Task: estimate the the study of doping limits (r²SCAN, against HSE06's band edges) result for orthorhombic CaZrO3 [Pnma].
Answer: n-type dopability limit below the conduction-band minimum (CBM) 0.23 eV and p-type pinning level E_pin − E_VBM 1.75 eV

Task: estimate the the study of doping limits (r²SCAN, against HSE06's band edges) result for ordered ZnTe₀.₈₇₅S₀.₁₂₅ [F4̄3m].
Answer: n-type dopability limit below the conduction-band minimum (CBM) -0.09 eV, p-type pinning level E_pin − E_VBM -0.41 eV and lesser of the p-type doping limit above EV and the n-type doping limit below EC -0.41 eV

Q: What does the study of doping limits (r²SCAN+rVV10, against HSE06's band edges) give for 3R-ZrCl₂?
A: The n-type dopability limit below the conduction-band minimum (CBM) is -0.558 eV and the p-type pinning level E_pin − E_VBM is -1.09 eV.

Task: estimate the the study of doping limits (r²SCAN, against HSE06's band edges) result for Al8SbP7 [F-43m].
Answer: n-type dopability limit below the conduction-band minimum (CBM) -1.13 eV, p-type pinning level E_pin − E_VBM -0.31 eV and lesser of the p-type doping limit above EV and the n-type doping limit below EC -1.13 eV

Task: estimate the the study of doping limits (r²SCAN+rVV10, against HSE06's band edges) result for TiO₂-II.
Answer: n-type dopability limit below the conduction-band minimum (CBM) -0.25 eV and p-type pinning level E_pin − E_VBM 1.52 eV

Task: estimate the the study of doping limits (r²SCAN, against HSE06's band edges) result for CdAlBiTe [R3m].
Answer: n-type dopability limit below the conduction-band minimum (CBM) -0.52 eV and p-type pinning level E_pin − E_VBM 0.19 eV

Q: What does the study of doping limits (r²SCAN, against HSE06's band edges) give for CdAlSbTe [R3m]?
A: The n-type dopability limit below the conduction-band minimum (CBM) is 0.269 eV and the p-type pinning level E_pin − E_VBM is 0.26 eV.

Task: estimate the the study of doping limits (r²SCAN+rVV10, against HSE06's band edges) result for Ge₂As₂Se₅ [P3̄m1].
Answer: n-type dopability limit below the conduction-band minimum (CBM) 1.14 eV and p-type pinning level E_pin − E_VBM 0.20 eV